LDA gives gamma-copper(I) bromide [F-43m, cubic] (remark: doubtful: it includes the strain energy of another functional's geometry) a total energy with respect to the Pa-3 structure of -27.16 meV per atom. r2SCAN predicts that murdochite-type MnNi<sub>6</sub>O<sub>8</sub> has a highest spin moment of any atom of 2.930 μB. PBE+D3(BJ) gives In<sub>2</sub>NP [P3m1, trigonal] an E<sub>f</sub> of 0.08 eV/atom. PBEsol gives BIn<sub>5</sub>N<sub>4</sub>P<sub>2</sub> [P3m1, trigonal] (biaxially strained by -2% in the (0001) plane) an out-of-plane strain ε<sub>⊥</sub> for the (0001) orientation of 1.081 %. HSE06@PBE predicts that BrClK<sub>2</sub> [R-3m, rhombohedral] has a calculated E<sub>g</sub>^dir of 5.814 eV. PET-OMat-S (machine-learned potential) predicts that Ni<sub>3</sub>PdSi<sub>4</sub> [Pm, monoclinic] (biaxially strained by +1.5% in the (001) plane) has an energy difference ΔE with respect to the unstrained lattice of 3.947 meV per atom and an avg. in-plane stress (+ = tension) of 3.221 GPa. LAK predicts that Cu<sub>2</sub>GaInSe<sub>4</sub> [I-4, tetragonal] has a calculated E<sub>g</sub>^dir of 0.660 eV. MACE-MPA-0 (machine-learned potential) gives GaN<sub>3</sub>Sc<sub>2</sub> [P-3m1, trigonal] (biaxially strained by -0.75% in the (0001) plane) a volume per atom of 10.7 Å³ per atom. PET-OMat-S (machine-learned potential) predicts that a free-standing 2D crystal of HfI<sub>2</sub>P<sub>2</sub>Zr has a minimum optical phonon frequency ω<sub>min</sub> at the Γ point (imaginary modes negative) of 24.49 cm-1. PBEsol gives HfO<sub>9</sub>Pb<sub>3</sub>Ti<sub>2</sub> [P4mm, tetragonal] (remark: doubtful: it relaxed to a cell whose proportions differ from the given one's by over 8%) a reciprocal of the direction-averaged inverse hole effective mass of 0.486 m_0. PBEsol gives lithium indium oxide [I4<sub>1</sub>/amd, tetragonal] (biaxially strained by -1.2% in the (001) plane) an out-of-plane strain ε<sub>⊥</sub> for the (001) orientation of 2.151 %. r2SCAN+D3(BJ) gives Al<sub>2</sub>AsP [R3m, rhombohedral] (biaxially strained by -1% in the (0001) plane) a volume per atom of 21.1 Å³ per atom.